HSE06+D3 run on CdIn4Sb4Se (Imm2) finished: heat of formation = -0.21 eV/atom
r2SCAN meta-GGA run on YIr4B4 (P42/n) finished: heat of formation = -0.62 eV/atom
r2SCAN0 run on F48GaTi7Zn8 (R-3) finished: heat of formation = -3.28 eV/atom
r2SCAN meta-GGA run on AsInTe3 (Cm) finished: heat of formation = -0.12 eV/atom
r2SCAN+rVV10 run on RhS6Ta3 (P6322) finished: heat of formation = -1.17 eV/atom
r2SCAN meta-GGA run on Hf5ZrN6 (C2/m) finished: heat of formation = -1.93 eV/atom
r2SCAN+U run on Mn17Fe13O40 (P-1) finished: heat of formation = -1.90 eV/atom
r2SCAN meta-GGA run on N4NdTa2 (Cmcm) finished: heat of formation = -1.48 eV/atom
r2SCAN+rVV10 run on CoTeY4 (Pnma) finished: heat of formation = -0.55 eV/atom
HSE06+D3 run on HoIn7S48Sb24 (Cm) finished: heat of formation = -0.34 eV/atom
r2SCAN+rVV10 run on Sn15Te16Ti (Im-3m) finished: heat of formation = -0.29 eV/atom
r2SCAN meta-GGA run on ErNd3O6 (R-3) finished: heat of formation = -3.72 eV/atom
HSE06 hybrid DFT run on Hg3BeSe4 (I-42m) finished: heat of formation = -0.45 eV/atom
r2SCAN+rVV10 run on N2OTi6 (P-31m) finished: heat of formation = -1.67 eV/atom
r2SCAN+rVV10 run on Al4Si2Th (Cmmm) finished: heat of formation = -0.24 eV/atom
HSE06 hybrid DFT run on Ba4Mo3O10 (I4/mmm) finished: heat of formation = -2.46 eV/atom